First-principles data

formula & space group & system & method & remark & result \\
\hline
AgCu3Al12 & Fmmm & Fe substituting for Cu (next to 4 Ag and 8 Al), 1 in 6 & r2SCAN+rVV10 & - & electronic DOS in a window of about ±0.4 eV centered on the Fermi energy 0.315 states/eV per atom \\
MgTi4N5 & Immm & neutral N interstitial (N_i), 50-atom cell & r2SCAN & - & electronic DOS in a window of about ±0.4 eV centered on the Fermi energy 0.289 states/eV per atom \\
TiSn2PtSe8 & P1 & - & HSE06 & - & electronic DOS in a window of about ±0.4 eV centered on the Fermi energy 0.182 states/eV per atom \\
Ti2Cr2AlC3 & P63/mmc & Mn dopant on a Cr site (Mn_Cr), 8.33% Mn & PBEsol & doubtful & electronic DOS in a window of about ±0.4 eV centered on the Fermi energy 0.528 states/eV per atom; spin polarization around the Fermi energy 2.86 %; total spin moment per cell 4.636 μB; largest single-site spin moment (m_max) 1.702 μB \\
Ti6FeGe2 & P-62m & neutral Ti vacancy (V_Ti) (13-fold site), 27-atom cell & PBEsol & - & electronic DOS in a window of about ±0.4 eV centered on the Fermi energy 1.087 states/eV per atom \\
SrPt2B & P3212 & Al dopant on a B site (Al_B), 1 in 9 & mBEEF & - & electronic DOS in a window of about ±0.4 eV centered on the Fermi energy 0.348 states/eV per atom \\
LaIrGe & P63/mmc & neutral H interstitial (H_i), 24-atom cell & HSE06 & - & electronic DOS in a window of about ±0.4 eV centered on the Fermi energy 0.612 states/eV per atom \\
PdGa4Al & I4/mcm & In substituting for Pd, 1 in 4 & HSE06 & doubtful & electronic DOS in a window of about ±0.4 eV centered on the Fermi energy 0.242 states/eV per atom \\
Sr2Ag3ZnAl4 & C222 & Au substituting for Ag (4-fold site), 1 in 9 & r2SCAN+SOC & - & electronic DOS in a window of about ±0.4 eV centered on the Fermi energy 0.429 states/eV per atom \\
MnGaGe & I4/mmm & neutral Ge vacancy (V_Ge), 30-atom cell & r2SCAN & - & electronic DOS in a window of about ±0.4 eV centered on the Fermi energy 0.485 states/eV per atom; spin polarization around the Fermi energy -23.95 %; total spin moment per cell 31.45 μB; largest single-site spin moment (m_max) 3.401 μB \\
Ta2NbW3 & Cmmm & neutral Nb-on-W antisite defect (Nb_W) (next to 2 Nb and 6 Ta), 36-atom cell & r2SCAN+SOC & - & electronic DOS in a window of about ±0.4 eV centered on the Fermi energy 0.761 states/eV per atom \\
WPt6Ni & P4/mmm & Au dopant on a Pt site (Au_Pt) (next to 8 Pt and 4 W), 1 in 24 & SCAN+rVV10 & - & electronic DOS in a window of about ±0.4 eV centered on the Fermi energy 0.695 states/eV per atom; spin polarization around the Fermi energy -23.57 %; total spin moment per cell 5.41 μB; largest single-site spin moment (m_max) 1.069 μB \\